DFT results

When tetragonal NbVMo intermetallic (I4mm, #107) is calculated with r²SCAN, the width of the hyperbolic frequency range is 0.00 eV and the avg. Im ε_inter for λ from 800 to 2500 nm is 50.
When orthorhombic Ti₅AuSn₃ intermetallic (Ima2, #46) is calculated with r²SCAN, the E_f is -0.41 eV atom⁻¹.